First-principles data

Formula & Space group & Functional & Remark & D(E) averaged from about 0.2 eV below to about 0.2 eV above E_F [states/eV per atom] \\
\hline
Au6MgBa2Si & R-3m & r2SCAN+SOC & doubtful & 0.352 \\